Crystal  Case  Functional  Remark  Result
clean Cu(111)  reaction CoCp(CO)2 → Co(CO)2* + C5H5* (CoCp(CO)2 = dicarbonyl(cyclopentadienyl)cobalt) at a full inhibitor layer of aniline (bound by aniline → C6H6N* + ½ H2; 5.4 per nm²), less one molecule per cell,, simulation cell cross-section 1.48 nm²  rev-vdW-DF2//r2SCAN+rVV10  not checked against measurements; a product has no bond to the surface, and might desorb; the inhibitors move aside, over an unknown barrier  reaction energy before product desorption, relative to the separated reactants 1.91 eV
amorphous Si3N4 with 4.3 NH2 and 4.3 NH per nm², carrying the product of Ru(PhEt)(Et-chd) → Ru(PhEt)* + Et-chd  reaction Ru(PhEt)* + H2 → Ru(H2)* + PhEt (with the co-reactant's H-H bond parted), simulation cell cross-section 1.16 nm²  HSE06-D3(BJ)//r2SCAN+rVV10  not checked against measurements; its edge-sharing tetrahedra may be unusually reactive; one patch of a glass that a learned potential made; the precursor's own reaction is doubtful; the reference surface relaxed to a lower form; the slab has a lower form; the surface rearranged as it relaxed  reaction energy between isolated reactants and isolated products 0.31 eV
amorphous SiO2 with 4.1 OH per nm², carrying the product of O-H* + Ru(EtCp)(NC4H4) → O-Ru(EtCp)* + pyrrole  reaction Ru(EtCp)* + H2 → RuH* + EtCpH, 1.45 nm² cell  HSE06-D3(BJ)//r2SCAN+rVV10  not checked against measurements; from a constrained structure, not a true saddle; one patch of a glass that a learned potential made; the precursor's own reaction is doubtful; the reference surface relaxed to a lower form; the slab has a lower form  ΔE$_{TS}$ (vs. separated reactants) 0.72 eV
amorphous Al2O3 with 7.2 OH per nm², carrying the product of O-H* + MoO2Br2 → O-MoO2Br* + HBr  reaction MoO2Br* + H2 → MoHOBr(OH)*, 1.11 nm² cell, gas at 10 Pa  transition-state theory on r2SCAN+rVV10  not checked against measurements; one patch of a glass that a learned potential made; the product can fall back, so it assumes a further step that takes 1 s; the slab has a lower form; with estimated vibrations  log10(net TOF / s⁻¹) at 150 °C, without competing reactions -16.9; log10(net TOF / s⁻¹) at 250 °C, without competing reactions -15.6; log10(net TOF / s⁻¹) at 350 °C, without competing reactions -14.9; log10(net TOF / s⁻¹) at 450 °C, without competing reactions -14.4
amorphous HfO$_{2}$ with 6.7 OH per 100 Å² of surface  reaction O-H* + Hf(OiPr)4 → O-Hf(OiPr)3* + iPrOH (Hf(OiPr)4 = tetraisopropoxohafnium) at a full inhibitor layer of (dimethylamino)trimethylsilane (bound by SiMe3(NMe2) + H* → SiC3H9* + C2H7N; 2.5 per nm²), simulation cell cross-section 1.19 nm²  ωB97M-V//r2SCAN+rVV10  not checked against measurements; a surface atom is drawn up, over an unknown barrier; one patch of a glass that a learned potential made  reaction energy before product desorption, relative to the separated reactants -0.57 eV; reaction energy between isolated reactants and isolated products 0.24 eV
bare TiN(100)  reaction [C2H3O2]* + RuCpEt(CO)2 → [C2H3O2]Ru(C5H5)Et(CO)* + CO (RuCpEt(CO)2 = dicarbonyl(cyclopentadienyl)(ethyl)ruthenium) at a full inhibitor layer of acetic acid (bound by AcOH → C2H3O2* + ½ H2; 5.6 per nm²), less one molecule per cell,, 1.78 nm² cell, gas at 10 Pa  transition-state theory on rev-vdW-DF2//r2SCAN+rVV10  not checked against measurements; from a constrained structure, not a true saddle; with estimated vibrations  decadic logarithm of the rate coefficient in s⁻¹ for reaction out of the adsorbed state at 250 °C -22.5
bare W(110)  reaction [C4H9S]* + Hf(OiPr)4 → OiPr* + [C4H9S]Hf(OiPr)3 (Hf(OiPr)4 = tetraisopropoxohafnium) at a full inhibitor layer of butanethiol (bound by BuSH → C4H9S* + ½ H2; 6.1 per nm²), less one molecule per cell,, 1.48 nm² cell  r2SCAN+rVV10  not checked against measurements; from a constrained structure, not a true saddle; the reference layer relaxed to a lower form  ΔE$_{TS}$ (vs. separated reactants) 6.02 eV; activation barrier from the adsorbed state 6.77 eV
clean RuO$_{2}$(110)  HfCl4 adsorbed, simulation cell cross-section 1.18 nm²  r2SCAN+rVV10  r2SCAN+rVV10's magnetism here may be an artefact  energy of molecular adsorption, with negative values meaning bound -3.30 eV
clean Ru(0001)  bis(ethylcyclopentadienyl)ruthenium adsorbed on a full inhibitor layer of phenylphosphonic acid (bound by PhPO3H2 → PC6H6O3* + ½ H2; 1.9 per nm²), simulation cell cross-section 1.57 nm²  r2SCAN+rVV10  -  shortest distance from the molecule's Ru to an inhibitor's H 2.49 Å; z-position of the precursor Ru relative to the top heavy atom of the undisturbed layer 2.1 Å; q$_{Bader}$ of the adsorbed molecule 0.13 e